First-principles data

r2SCAN predicts that Ca4Ga7AlO16 [Pm] has an ionisation energy of a hydrogen-like donor of 30.25 meV, a donor Bohr radius of 16.9 Å and a static dielectric constant for point-charge screening of 14.0.